Calculated properties

gas-phase reaction GeH3(NHMe) → GeH2 + MeNH2 | ωB97M(2)//PBE0-D3(BJ) (remark: not checked against measurements) | reaction enthalpy at 298 K: 152.9 kJ/mol
the gas-phase reaction ZrH4 + H2S → ZrH3(SH) + H2 | r²SCAN-D4//PBE0-D3(BJ) (remark: not checked against measurements) | reaction enthalpy at 298 K: -153.8 kJ/mol
gas-phase reaction Mg(acac)2 + H2O → Mg(OH)(acac) + Hacac, acac: acetylacetonato | ωB97M(2)//PBE0-D3(BJ) (remark: not checked against measurements) | reaction enthalpy at 298 K: 139.9 kJ/mol
the gas-phase reaction Al(CH3CH(CH2)CH3)2Br → Al(CH3CH(CH2)CH3)(CH3)Br + CH3CHCH2 | PBE0-D3(BJ) (remark: not checked against measurements) | reaction enthalpy at 298 K: 90.4 kJ/mol | reaction entropy at 298 K and 1 bar: 200 J/(mol K)